DFT results

rev-vdW-DF2 predicts that the reaction N2H4* → 2 NH2* on Rh(211) precovered with 1.7 (MeCp) per nm² (supercell area of 1.78 nm²) (remark: the layer has a lower arrangement that the search missed) has a d(N–N) at the saddle point for the bond being cleaved of 1.86 Å, a ν_imag of the transition state (magnitude, slab frozen) of 368 1/cm, a net Bader charge on the adsorbate in the activated complex of -0.05 e and a ZPE difference between transition state and initial state of -0.09 eV.